Q: What does r2SCAN meta-GGA give for PtZr2 (I4/mcm, #140)?
A: The B0 is 148 GPa.